{"formula": "trigonal HfSn₃Se₈", "sg": "#164", "xc": "DFT-r2SCAN", "remark": "doubtful: it includes the strain energy of another functional's geometry", "energy of mixing from SnSe2 and HfSe2 in the P-3m1 structure [meV/atom]": 44.08}